Computed values

Task: estimate the r2SCAN result for ReB3 (P-6m2).
Answer: net magnetization 0.00 μ_B/atom

Q: What does r2SCAN give for a Ru3OsSi4(3-2-12) slab (R3) (remark: may be polar)?
A: The E_surf is 2.51 J/m^2.

Task: estimate the r2SCAN result for CoNi3H6 (P1).
Answer: maximum local moment m_max 1.62 Bohr magnetons, μ_0M_s 0.00 T, Fermi-level spin polarization magnitude 0.00 % and lowest energy among non-FM spin configurations, referenced to FM -49 meV per magnetic atom

Task: estimate the Boltzmann equation in r2SCAN result for Cu2HgZn2Si2Te8 (P-4) (temperature: 300).
Answer: average κL at room temperature (BTE, r2SCAN) 2.34 W m-1 K-1, lattice thermal conductivity along the least conductive direction at room temperature (BTE, r2SCAN) 1.30 W m-1 K-1, ratio of maximum to minimum directional lattice thermal conductivity at room temperature from the Boltzmann transport equation with the r2SCAN functional 2.20, average relative linewidth ⟨Γ/ω⟩ at room temperature from the r2SCAN phonon Boltzmann equation 1.32 % and proportion of κL due to wave-like phonon tunnelling at room temperature (Boltzmann equation, r2SCAN) 3.38 %

Q: What does r2SCAN give for Mg3HfNi8Ga4 (Pm-3m)?
A: The αV/3 at room temperature (r2SCAN, full QHA) is 16.1 ppm/°C and the fraction of the positive contribution to thermal expansion canceled by modes with negative Grüneisen parameters at room temperature (r2SCAN) is 0.00 %.

Task: estimate the HSE06 result for La4Ge3 (I-43d).
Answer: ρ 6.18 g/cm3 and E_hull (compound itself excluded from the hull) -45 meV/atom

Q: What does r2SCAN+rVV10 give for W3Si4O8S6 (P-1)?
A: The mean atomic volume is 15.8 Å3/atom.

Q: What does r2SCAN give for Li4ZnGa2 (Cmcm)?
A: The incompressibility is 42 GPa.

Q: What does r2SCAN give for the (331) surface of MgCo (Fd-3m)?
A: The E_surf is 1.36 J/m^2.

Task: estimate the PBEsol, for the best-conducting or the mean polarisation result for Sr2NbO4 (I4/mmm) (wavelength: 633, thickness: 10).
Answer: lowest plasmon energy for the most conductive or the average polarisation 1.71 eV

Q: What does r2SCAN give for a Sc2PdGa8(1 0 1) slab (P4/mmm)?
A: The E_surf is 1.02 J/m^2.

Q: What does r2SCAN give for BeAl2SnP4 (I-4)?
A: The heat of formation is -0.51 eV/atom.